First-principles data

Within PET-OMat-S (machine-learned potential), Li3Na3NiO6Zn2 (P31m, #157) is found to have an average volume per atom of 11.2 Å³ per atom. Within DFT-HSE06, BiFeO6SnSr (R3, #146) (remark: not the ground state) is found to have an average volume per atom of 12.9 Å³ per atom. Within PET-OMAD-S (machine-learned potential), Al6N5P (R3, #146) is found to have an average volume per atom of 11.8 Å³ per atom. Within MACE-MPA-0 (machine-learned potential), CrPt5 (Cmmm, #65) is found to have an average volume per atom of 15.2 Å³ per atom. Within MACE-MPA-0 (machine-learned potential), Ba4I2STe (Imma, #74) is found to have an average volume per atom of 40.9 Å³ per atom. Zr3TaSi4C8 (P1) was studied in SevenNet-l3i5 (machine-learned potential), where its average volume per atom equals 12.9 Å³ per atom. Within PET-MAD-S 1.6 (machine-learned potential), ordered AlP0.2As0.8 (R-3m, #166) is found to have an average volume per atom of 17.9 Å³ per atom. Within r2SCAN+D3(BJ), BrClFH3Si (Pnma, #62) is found to have an average volume per atom of 18.2 Å³ per atom. Within DFT-r2SCAN, NaCu2InTiSe4 (P-42m) is found to have an average volume per atom of 26.6 Å³ per atom. Cd4Mg4S7Se (P3m1, #156) was studied in DFT-PBEsol, where its average volume per atom equals 24.1 Å³ per atom. CdPb3S4 (Pmn21, #31) was studied in DFT-r2SCAN, where its average volume per atom equals 25.4 Å³ per atom. CaCo2Pb2 (I4/mmm, #139) was studied in HISS+SOC (remark: doubtful: the cells may be in different spin or electronic states, so their differences needn't come from the stated change), where its average volume per atom equals 23.3 Å³ per atom.